Y$_{3}$IrAg$_{2}$ intermetallic (P$\bar{3}$m1, No. 164) by DFT (LDA) -> average volume per atom 21 Å³/atom
F (P6$_{3}$/m, No. 176), external pressure of 2 GPa by CHGNet 0.3.0+D3(BJ) (machine-learned potential) (remark: doubtful: it relaxed to a cell whose proportions differ from the given one's by over 8%) -> average volume per atom 12 Å³/atom
ZnPt2In (Pmm2), +1% biaxial strain in the (010) plane by DFT-r2SCAN -> lowest ω$_{opt}$(Γ) (< 0 if imaginary) 52.19 cm^-1
Ca4N2ClI (R-3m) by r2SCANh+SOC -> theoretical bandgap energy 3.1 eV
Pt$_{2}$PdAl intermetallic (Fmmm, No. 69) by vdW-DF3-opt1 -> density of states within about 0.2 eV of the Fermi energy 0.537 states/eV per atom
Au$_{2}$KSbSe$_{4}$ (I$\bar{4}$2m, No. 121) by DFT-r2SCAN (remark: doubtful: it relaxed to a cell whose proportions differ from the given one's by over 8%) -> density of states within about 0.2 eV of the Fermi energy 0.156 states/eV per atom
In4AsPSb2 (I-4) by MACE-MPA-0+D3(BJ) (machine-learned potential) -> average volume per atom 31 Å³/atom
sphalerite-type CdSe, under biaxial strain of -2% in the (110) plane by DFT (LDA) -> elastic strain energy 5.559 meV/atom, avg. in-plane stress (+ = tension) -1.603 GPa
MoS$_{3}$Sn$_{2}$Te$_{3}$ (P3m1, No. 156) by optB88-vdW -> average volume per atom 27 Å³/atom
TiSe (titanium selenide) (P6$_{3}$/mmc, No. 194) by DFT-HSE06 -> lowest ω$_{opt}$(Γ) (< 0 if imaginary) 177.4 cm^-1
rhombohedral Cl6 K2 Rb1 Sc1 (R-3), [11-20] axis strained uniaxially by +0.5% by DFT-PBEsol -> average volume per atom 31 Å³/atom
hexagonal Be$_{3}$N$_{2}$, under biaxial strain of +2.4% in the (0001) plane by DFT (LDA) -> lowest ω$_{opt}$(Γ) (< 0 if imaginary) 174.3 cm^-1
AuNiSb2 (P-3m1) by DFT-HSE06 -> theoretical bandgap energy 0.0 eV
33R-CSi (R3m, No. 160), under biaxial strain of +0.5% in the (11$\bar{2}$0) plane by Tersoff (force field) -> elastic strain energy 0.861 meV/atom, avg. in-plane stress (+ = tension) 2.793 GPa
InRhF$_{6}$ (indium rhodium fluoride) (R$\bar{3}$, No. 148) by rev-vdW-DF2 -> average volume per atom 13 Å³/atom
Mg4LaAg (P4/mmm) by DFT-HSE06 (remark: without LO-TO splitting) -> highest phonon wavenumber at q = 0 (without LO–TO splitting) 240 cm^-1